Computed values

| crystal | system | theory | remark | quadrupole coupling C_Q of ⁷¹Ga [MHz] |
|---|---|---|---|---|
| amorphous InGaZnO4 | Ga atom (bonded to 5 O; 3.94 Å from the defect) at an O vacancy holding one H (charge +1; as H on metal; the missing O was bonded to 1 Ga and 2 Zn; nearest metals Zn at 1.8 Å, Zn at 2.6 Å, Ga at 3.5 Å, Zn at 3.6 Å and Zn at 3.6 Å) | HSE06 on r²SCAN geometries | such values missed their lab check; a learned potential made the glass; includes a lasting rearrangement of the glass | 14.4 |